Simulation summary

A C atom (in C5HF6O2; bonded to 3 F and C; C-F 1.34 to 1.35 Å, C-C 1.56 Å) of reacted hexafluoroacetylacetone (enol) (split into C5HF6O2 (on Ga and N) and H (on N)) on bare GaN(10-10) surface (coverage 1.01 per nm²) was studied in r²SCAN+rVV10 (remark: other products may be lower), where its vertical offset Δz from the highest non-H atom of the pre-adsorption surface equals 2.4 Å.
an isolated slab with 16 metal-atom layers built from bulk ferroelectric Pca21 Hf₀.₅Zr₀.₅O₂ in the (011) orientation (polar axis c, Hf and Zr in alternate planes, bare) was studied in LDA on r²SCAN+rVV10 geometries (remark: not checked against measurements; unsure, as the film's gap is nearly or fully closed in r2SCAN+rVV10; includes the effect of the field from its faces' net charge; it may have no barrier to the lower form; only metastable), where its slab energy in excess of the bulk crystal divided by the total area of both surfaces equals 2.148 J/m2 and its total energy relative to the bulk m-phase (P21/c) equals 357.3 meV per cation.
Within DD-PBE0 on HSE06 geometries, F on O's site next to Ga on Zr's site in monoclinic ZrO2 (space group P21/c) (charge +1, spin 1/2, on the O site with 3 Zr at a mean 2.09 Å, about C1 symmetry, nucleus: Ga with 5 O at 1.90 to 2.12 Å, part of the defect, 2.12 Å from the atom with the most spin) (remark: a lower, rearranged state exists; the sign means little, as η is near 1) is found to have a CQ(⁶⁹Ga) of 21.7 MHz.
One impact of a neutral 25 eV H atom on WS₂ in the monolayer limit (incident along the normal, on a line that passes 0.49 Å from S at the top and 1.42 Å from W 1.6 Å below the top, slab at 0 K, at the moment of the greatest force on the projectile) was studied in RPBE on r²SCAN geometries (remark: not checked against measurements; the pseudopotentials make the closest collision's repulsion too low; one trajectory, not a mean), where its system potential energy measured from that of the unperturbed target and the free projectile equals 23.49 eV.
A lithium interstitial defect in periclase (MgO) (charge +1) was studied in r²SCAN + T-matrix (remark: not checked against measurements; the defect's scattering is probably a little low; a charged defect's resonance can depend on the cell's size), where its lowest frequency of resonant phonon scattering, identified from phase shifts, sharp or broad equals 7.3 THz.
Within HSE06, O on N's site next to S on N's site in wurtzite AlN (space group P63mc) (charge +1, spin 1/2, about C1 symmetry, nucleus: N with 4 Al at 1.86 to 1.89 Å, 3.29 Å from the atom with the most spin) (remark: this charge is never the stable one) is found to have an isotropic hyperfine parameter A_iso of ¹⁴N of 29.5 MHz, an axial part b of the ¹⁴N hyperfine interaction (A∥ = a_iso + 2b) of 2.68 MHz, a ¹⁴N quadrupole coupling constant e²qQ/h of -0.21 MHz, an asymmetry parameter of the electric-field-gradient (EFG) tensor of 0.57, a N↑ − N↓ in the atom's Voronoi cell of 0.065 electrons and a PAW-sphere s spin population of the atom of 0.010 electrons.
A substitutional antimony impurity at the lanthanum site in hexagonal La₂O₃ (space group No. 164) (net spin 0 μB at charge 0 and 1 μB at charge -1) was studied in HISS (remark: one charge is never the lowest (negative U)), where its generalized coordinate change ΔQ, charge states 0/-1 equals 6.91 amu^½ Å and its largest atomic displacement between the 0 and -1 charge states equals 0.54 Å.
the aqueous Si(OH)₂F-OSiH₃ + OH⁻ reaction (Si–O cleavage, SiO₂ cluster model) (6 further explicit waters, etchant at 1 mol/L, associative path) was studied in LC-ωPBE-D3(BJ)/SMD//B3LYP-D4 (remark: this method missed its lab check), where its Gibbs energy ΔG of the post-reactive complex relative to the reactants at infinite separation (25 °C) equals -19.4 kJ/mol.
Within r2SCAN, one oxygen atom introduced into the amorphous Ti₄₂C₁₇N₄₁ structure (mean over cells, at the most stable site) (remark: a most stable site has a host atom moved to another place, and a lower one may have been missed; a learned potential made the glass) is found to have a shortest O–host distance of 1.87 Å and a Nc of O of 3.3.
The reaction Si-H + H2 → Si-H + H2 of one molecule with one Si-H bond in silicon-rich hydrogenated amorphous silicon nitride (SiN:H) with 13% H (modelled as Si52N56H16) (at one 1.5 Å bond picked for a low transition state, with the attacked Si bonded to 1 H, 1 N and 2 Si, and the leaving H to 1 Si, with the molecule beside it, before it reacts) was studied in r²SCAN+rVV10 (remark: the glass is a bond-switching model), where its Bader charge on the attacked Si atom equals 1.36 e, its atoms-in-molecules (AIM) net charge of the leaving hydrogen equals -0.65 e, its QTAIM charge of the molecule's attacking H atom equals -0.04 e and its Bader charge on the transferred H atom equals -0.01 e.
A substitutional tin impurity at the titanium site in C₂SiTi₃ (space group No. 194) (the lowest of the inequivalent sites) was studied in PBEsol on r²SCAN geometries (remark: not checked against measurements), where its dissolution energy of Sn with elemental bulk Sn and Ti as reference states equals 4.83 eV.
An O atom (bonded to C, and to W of the surface) of intact adsorbed benzaldehyde on clean (110) surface of tungsten (coverage 0.88 per nm²) was studied in r²SCAN+rVV10, where its d_O-C equals 1.38 Å, its d(O–W_surf) equals 1.97 Å and its vertical offset Δz from the highest non-H atom of the pre-adsorption surface equals 2.1 Å.
Mg-Hf co-doped wurtzite GaN with 8.33% Mg and 8.33% Hf on the cation sites ((0001) film at -2% biaxial strain, one quasi-random Ga40Mg4Hf4N48 cell, uniform polarization reversal through the layered hexagonal structure) was studied in PBEsol (remark: not checked against measurements), where its polarization switching barrier equals 523.8 meV per formula unit, its energy of the polarization-reversed state with respect to the starting state, for a fixed dopant arrangement equals 3.9 meV per formula unit and its Ps along c (ΔP/2) equals 135.5 μC cm⁻².
the reaction Ti(N(CH3)2)3Cp(g) + 4 SiH3Cl(g) → TiSi2(s) + CpH(g) + 3 CH3NCH2(g) + 2 SiCl2(g) + 7 H2(g) was studied in rev-vdW-DF2 (remark: this method missed its lab check, putting depositions too far uphill), where its reaction energy (electronic) equals 6.50 eV, its Gibbs free energy of reaction at 200 °C and 1 bar partial pressure of each gas equals 0.66 eV, its Gibbs free energy of reaction at 300 °C and 1 bar partial pressure of each gas equals -0.40 eV and its Gibbs free energy of reaction at 400 °C and 1 bar partial pressure of each gas equals -1.46 eV.
Within G0W0@ωB97X-D3(BJ)//ωB97X-D3(BJ), gaseous Ni(dmap)2 (name: bis(1-dimethylamino-2-propoxo)nickel) (remark: not checked against measurements) is found to have an electron binding energy of occupied level 1, numbered downward from the highest with degenerate levels taken together of 7.0 eV, an electron binding energy of occupied level 2, numbered downward from the highest with degenerate levels taken together of 7.5 eV, an electron binding energy of occupied level 3, numbered downward from the highest with degenerate levels taken together of 8.1 eV, an electron binding energy of occupied level 4, numbered downward from the highest with degenerate levels taken together of 8.4 eV, an electron binding energy of occupied level 5, numbered downward from the highest with degenerate levels taken together of 8.8 eV and an electron binding energy of occupied level 6, numbered downward from the highest with degenerate levels taken together of 8.9 eV.
Within r²SCAN+rVV10 on r²SCAN geometries, one impact of a neutral 50 eV Ar atom on bare Si0.5Ge0.5(100), with buckled dimers (p(2×2)) (incident along the normal, aimed at a point 0.1 Å from the middle of the widest gap between the top atoms, on a line that passes 0.51 Å from Ge 2.9 Å below the top and 1.52 Å from Ge 4.3 Å below the top, slab at 0 K) (remark: not checked against measurements; the slab is thin for this impact; not converged with the k-mesh; one trajectory, not a mean) is found to have an energy of the relaxed post-impact slab and all outgoing species at rest, relative to the initial slab plus the isolated projectile of 7.83 eV.
Within HSE06, N on O's site with added H near the interface of amorphous Al2O3 on amorphous In3GaZn2O8 (0.1 Å into the amorphous In3GaZn2O8 from interface 1) (remark: one site in one model; a metastable level; the glass itself may hold the carrier; this method missed its lab check) is found to have a +1/0 trap level above the valence band edge of amorphous In₃GaZn₂O₈ of 0.38 eV.
Within PBE0-D3(BJ)/SMD//B3LYP-D4, the aqueous GeH(SiH₃)(OH)-SiH₃ + NH₂O⁻ reaction (Ge–Si cleavage, SiGe cluster model) (3 further explicit waters, etchant at 1 mol/L, direct path with no adduct) (remark: this method missed its lab check; no saddle was found, so a constrained structure stands in for it) is found to have a free energy of TS1 (forming Ge-O, breaking Ge-Si) relative to isolated reactants at 25 °C of 89.2 kJ/mol.
CoO₂Pt (space group No. 166) (delafossite structure, in tension along [10-10], other stresses relaxed) was studied in r2SCAN, where its ε_trans (⊥ load, ⊥ [-12-10]) at ε_axial = +15% equals -2.1 %, its ε_trans (⊥ load, ⊥ [-12-10]) at ε_axial = +17.5% equals -2.4 %, its ε_trans (⊥ load, ⊥ [-12-10]) at ε_axial = +20% equals -2.6 %, its ε_trans (⊥ load, ⊥ [-12-10]) at ε_axial = +22.5% equals -2.9 % and its ε_trans (⊥ load, ⊥ [-12-10]) at ε_axial = +25% equals -3.2 %.
Within PBEsol, the band of the C-Si stretch of SiH2 bonded to C and Cl (mixed with the Si-C stretch of C bonded to four Si; one mode per cell) at the reacting site after the step SiH2Cl2(g) → SiH2Cl* + Cl* (at the two atoms of one dimer (bare Si and bare C)) on otherwise H-terminated Si(001)-2×1 (2.4 nm² cell) (remark: not checked against measurements; the product may have lower forms; rough, from few k-points) is found to have an infrared intensity per cell, sum of the two in-plane polarizations of 570 km/mol.
Within ωB97M-V/SMD//B3LYP-D4, the aqueous cleavage of the Si-H bond of SiH(GeH3)(OH)-H (a cluster model of SiGe) by HF2⁻ (3 further explicit waters, etchant at 1 mol/L, associative path) (remark: this method missed its lab check) is found to have an E_elec(RC) rel. to isolated reactants of -40.1 kJ/mol, a ΔE‡_el (separated reactants → TS1, Si-F bond formation) of -4.1 kJ/mol, an electronic energy of the intermediate (IM, adduct) relative to the separated-reactant asymptote of -28.9 kJ/mol, a ΔE‡_elec (separated reactants → TS2, Si–H bond rupture with H transfer) of 3.2 kJ/mol and a ΔE_elec of the product complex vs. separated reactants of -129.9 kJ/mol.
A titanium interstitial defect in MgSe₂Zn (space group No. 115) (an ordered alloy) was studied in HSE06 (remark: a lower state may be missing; this method missed its lab check on levels), where its free-to-bound emission linewidth at 300 K (hole capture in charge state +1) equals 0.32 eV.
A substitutional calcium impurity at the zirconium site in B₂Zr (space group No. 191) (rich limits set by the pure elements or spontaneous vacancies, ignoring other compounds) was studied in optB86b-vdW on r²SCAN geometries (remark: not checked against measurements; may not be converged with the cell's size), where its solution energy of Ca under Zr-rich conditions, relative to bulk Ca equals 2.44 eV and its solution energy of Ca under B-rich conditions, relative to bulk Ca equals -0.72 eV.
A Zn atom (bonded to 4 O at 1.92 to 2.21 Å; 2.6 Å from the defect's centre; 6.2 Å into the amorphous InGaZnO4 from the interface) at an O vacancy with added F (charge +1; 6.4 Å into the amorphous InGaZnO4 from the interface) in a stack of amorphous SiO₂ film on amorphous InGaZnO₄ was studied in PBEsol ΔSCF on HSE06 geometries (remark: atoms' shifts narrowly missed their lab check; one small model of the interface), where its Zn 2p binding energy shift with respect to the same atom without the defect equals 0.59 eV, its Zn 2p binding-energy shift excluding final-state screening, vs. the same atom with no defect equals 0.58 eV and its final-state relaxation contribution to the Zn 2p BE shift vs. the same atom with no defect equals 0.01 eV.